Simulation summary

| Formula | Case | Theory | Remark | E − [0.625 E(rs-MgO) + 0.375 E(wz-BeO)] [meV per formula unit] |
|---|---|---|---|---|
| rock-salt MgO supercell with 6 of its 16 Mg atoms replaced by Be | disorder modeled by one quasirandom supercell at zero stress | DFT (PBEsol) | not checked against measurements; the rock-salt cell is probably only metastable; the rock-salt cell is far from its ideal form | 396.8 |